Q: What does HSE06 give for a neutral W-on-Rh antisite (next to 4 Co, 4 Rh and 4 Ti) in Ti-W-Rh-Co compound TiWRh<sub>3</sub>Co<sub>3</sub> in #115 (32-site supercell)?
A: The density of states within about 0.4 eV of the Fermi level is 0.399 states/eV per atom.

Q: What does HSE06 give for the (100) surface of YTi2Rh2 in I4/mmm (8.4 Å film)?
A: The work function is 3.51 eV.